DFT results

crystal; case; theory; remark; F 1s binding energy (referenced to the vacuum level of the adsorbate-free surface, calibrated to one measured line) [eV]
amorphous HfO2 surface at a coverage of 6.7 OH per nm²; F atom (bonded to C, and to Hf of the surface) of intact adsorbed CH3F, adsorption density 0.84 nm⁻²; r2SCAN ΔSCF on r2SCAN+rVV10 geometries; "its lab check passed, but had no case like this; one small patch, and a learned potential made the glass"; 692.27